Calculated properties

Compound & Case & Functional & Remark & Result \\
\hline
rearranged configuration of the OH-covered amorphous InGaZnO$_{4}$ surface after exchange of 5.2 OH groups per nm² for Br & reaction OH(surface) + 1/2 Br2(g) → Br(surface) + 1/2 O2(g) + 1/2 H2(g), 1.16 nm² surface cell & rev-vdW-DF2//r²SCAN+rVV10 & not checked against measurements; a rebuilt layer, which a real surface needn't reach; one patch of a glass that a learned potential made & mean reaction energy (from zero up to this coverage) 1.37 eV \\
Br-exchanged Si(111):H (one H per top Si atom) with 7.8 H per nm² converted to Br & reaction H(surface) + 1/2 Br2(g) → Br(surface) + 1/2 H2(g), 1.15 nm² surface cell & rev-vdW-DF2//r²SCAN+rVV10 & r2SCAN+rVV10 missed its lab check on metals & mean reaction energy (from zero up to this coverage) -1.27 eV \\
initially clean β-Si$_{3}$N$_{4}$(10$\bar{1}$0) with 1.5 N/nm² replaced by F (3 F per N) & reaction N(surface) + 3 HF(g) → 3 F(surface) + NH3(g), 1.32 nm² surface cell & rev-vdW-DF2//r²SCAN+rVV10 & not checked against measurements; a rebuilt layer, which a real surface needn't reach & mean reaction energy (from zero up to this coverage) -7.27 eV; mean reaction energy (from 0.8 per nm² up to this coverage) -5.98 eV \\
F adsorbed on clean RuAl(110), coverage 1.0 nm⁻² & reaction HF(g) → F(surface) + 1/2 H2(g), 1.00 nm² surface cell & RPBE//r²SCAN+rVV10 & r2SCAN+rVV10 missed its lab check; r2SCAN+rVV10's magnetism here may be an artefact & mean reaction energy (from zero up to this coverage) -0.41 eV \\
initially bare m-ZrO$_{2}$($\bar{1}$11) after adsorption of 6.8 HCl/nm² & reaction HCl(g) → HCl(surface, split or whole), 1.33 nm² surface cell & rev-vdW-DF2//r²SCAN+rVV10 & not checked against measurements; a rebuilt layer, which a real surface needn't reach & mean reaction energy (from zero up to this coverage) -1.30 eV; mean reaction energy (from 5.3 per nm² up to this coverage) -0.65 eV \\
initially bare anatase TiO2(101), after replacing 2.6 O per nm² by 2 F each & reaction O(surface) + 2 HF(g) → 2 F(surface) + H2O(g), 1.16 nm² cell & RPBE//r²SCAN+rVV10 & not checked against measurements & mean reaction energy (from zero up to this coverage) -1.05 eV; mean reaction energy (from 1.7 per nm² up to this coverage) -1.03 eV \\
clean Cu(110) surface after uptake of 22.3 O atoms/nm² & reaction 1/2 O2(g) → O(surface), 0.72 nm² surface cell & r²SCAN+rVV10 & this method missed its lab check; a rebuilt layer, which a real surface needn't reach; r2SCAN+rVV10's magnetism here may be an artefact & mean reaction energy (from zero up to this coverage) -1.60 eV; mean reaction energy (from 16.7 per nm² up to this coverage) -1.49 eV \\
clean Ru(0001) surface after uptake of 4.0 Br atoms/nm² & reaction HBr(g) → Br(surface) + 1/2 H2(g), 0.76 nm² surface cell & rev-vdW-DF2//r²SCAN+rVV10 & r2SCAN+rVV10 missed its lab check & mean reaction energy (from zero up to this coverage) -2.04 eV \\
reconstruction of the F-bearing fluorinated (10$\bar{1}$0) face of hexagonal wurtzite ZnO, with 3.0 O removed per nm² and 2 F put in place of each & reaction O(surface) + 2 HF(g) → 2 F(surface) + H2O(g), 1.34 nm² surface cell & RPBE//r²SCAN+rVV10 & not checked against measurements; a rebuilt layer, which a real surface needn't reach & mean reaction energy (from zero up to this coverage) -0.76 eV; mean reaction energy (from 2.2 per nm² up to this coverage) -0.56 eV \\
hydroxylated m-HfO$_{2}$(001) (7.6 bridging OH/nm²) after adsorption of 7.6 HF/nm² & reaction HF(g) → HF(surface, split or whole), 1.05 nm² surface cell & RPBE//r²SCAN+rVV10 & not checked against measurements; a rebuilt layer, which a real surface needn't reach & mean reaction energy (from zero up to this coverage) -0.73 eV; mean reaction energy (from 5.7 per nm² up to this coverage) -0.51 eV \\
α-quartz SiO$_{2}$(0001) with 9.7 nm⁻² geminal silanols, after Cl substitution of 0.7 nm⁻² OH & reaction OH(surface) + HCl(g) → Cl(surface) + H2O(g), 1.44 nm² surface cell & HSE06//r²SCAN+rVV10 & not checked against measurements & mean reaction energy (from zero up to this coverage) 0.50 eV \\
Si$_{0.5}$Ge$_{0.5}$(100)-(2×1) with one H on each dimer atom, after exchanging 6.5 H per nm² for I & reaction H(surface) + HI(g) → I(surface) + H2(g), 1.23 nm² surface cell & HSE06//r²SCAN+rVV10 & r2SCAN+rVV10 missed its lab check on metals; one random arrangement of the alloy & mean reaction energy (from zero up to this coverage) -0.56 eV; mean reaction energy (from 4.9 per nm² up to this coverage) -0.24 eV \\